With HSE06 hybrid DFT, we obtain for the (001) surface plane of ordered Ge0.6Si0.4 [I41/amd, no. 141] (slab thickness 13.9 Å, H-passivated) a calculated Eg^dir of 1.560 eV.